DFT results

1. (010) PtNi2 surface (P21/m, No. 11), 4.0 Å film: GGA-PBE (remark: doubtful) DOS within ~0.2 eV of EF 1.840 states/eV per atom